InGaZnO4 in a low-density amorphous state at 5.53 g/cm³, In atom (bonded to 5 O; to 6 O without the defect; 2.23 Å from the defect) at an O vacancy (charge +2; the missing O was bonded to 3 In and 1 Zn; nearest metals In at 2.2 Å, In at 2.4 Å, In at 2.8 Å, In at 3.3 Å and Zn at 3.5 Å) by HSE06 on r2SCAN geometries (remark: such values missed their lab check, which had only other elements; a learned potential made the glass; includes a lasting rearrangement of the glass) → C_Q (e²qQ/h) of ¹¹⁵In 399 MHz